Simulation summary

Task: estimate the LDA result for Fe on the Ga site (site 3 of 4) in ordered GaSe0.75S0.25 (P3m1) (under -2.4% of biaxial strain in the (0001) plane, 1 in 16) (remark: doubtful: the moment doesn't fit the electron count, so bands are partly filled on this k-mesh).
Answer: total spin moment per cell 4.454 μB and largest on-site spin moment 3.541 μB

Q: What does r2SCAN+rVV10 give for Ru (Cmcm)?
A: The D(E) averaged from about 0.4 eV below to about 0.4 eV above E_F is 0.770 states/eV per atom.